| crystal | space group | case | functional | electron affinity [eV] |
|---|---|---|---|---|
| wolframite-type NbScO₄(001) | P2/c, #13 | O termination above O and ScNb, from the bulk band edges | DFT-r2SCAN | 3.43 |
| maricite-type VMgAgO₄(100) | - | O termination above V, Ag and 3 O, from the bulk band edges | DFT-r2SCAN | 5.10 |
| iron vanadium molybdenum oxide FeVMoO₇ | P1̄, #2 | (101) surface plane, O (out of FeO₂) termination above Mo, 2 O, O, FeO (out of FeO₂) and 2 O, from the bulk band edges | r²SCAN+U | 6.08 |
| Mg3N2 | R-3c | (0001) surface, ending in N over 3 Mg, from the bulk band edges | DFT-HSE06 | 3.42 |
| silver indium gallium telluride Ag₂InGaTe₄ | I4̄, #82 | (001) surface plane, a half layer of Te termination above AgIn, from the bulk band edges | r²SCAN+rVV10 | 4.02 |
| calcium hafnium oxide Ca₄Hf₄O₁₁ | Pm, #6 | (010) surface plane, Ca₂O termination above 2 O, from the bulk band edges | DFT-r2SCAN | 1.97 |
| CuLaOSe(001) | P4/nmm, #129 | a half layer of Cu termination above Se, from the bulk band edges | DFT-HSE06 | 2.90 |
| magnesium zinc oxide Mg₃ZnO₄ | Pm3̄m, #221 | (310) surface plane, a half layer of Mg₂O₂ termination above MgZnO₂, from the bulk band edges | DFT-r2SCAN | 1.50 |